Simulation summary

Task: estimate the SCAN result for AlGa3P2AsSb (space group Pmm2).
Answer: energy of mixing from Ga4P2AsSb and Al4P2AsSb in the Pmm2 structure -8.855 meV/atom